BiFeO6PbSr in F-43m, at a pressure of 4 GPa / PBEsol / unit-cell parameter a 8.045 Å / density ρ 8.363 g cm⁻³ / avg. NN distance rNN 2.078 Å / average of the 12 shortest interatomic distances from the Pb site 2.849 Å
Mo3Se8Ta in P-6m2, biaxially strained by +1.6% in the (0001) plane / PBE+D3(BJ) / unit-cell parameter a 3.370 Å / unit-cell parameter c 25.21 Å / density ρ 7.371 g cm⁻³ / avg. NN distance rNN 2.556 Å / shortest center-to-vertex distance in the Se coordination polyhedron 2.546 Å / longest Se–X distance (X = first-shell neighbor) 2.584 Å